Calculated properties

With r2SCAN+rVV10, we obtain for initially bare amorphous Al2O3, after adsorbing 0.9 HBr per nm² (1.11 nm² cell) (remark: a rebuilt layer, which a real surface needn't reach; from a provisional projection; one patch of a glass that a learned potential made) a mean ICOHP of the intact O–Al back bonds before modification, for surface O bonded to 1 H of the added atoms of -7.38 eV and a final-state average ICOHP of the unbroken back bonds to Al of surface O atoms having 1 added H neighbors of -5.24 eV.